First-principles data

crystal; symmetry; theory; formation energy per atom [eV/atom]
CaCl₂F₈; P4/mcc, no. 124; r²SCAN; -1.60
ZnNi₂O₄; I4₁/a, no. 88; r2SCAN+U; -1.22
La3Cu2O7; Cmcm; r2SCAN+U; -2.64
B₂O₂S; P1, no. 1; r2SCAN+rVV10; -1.84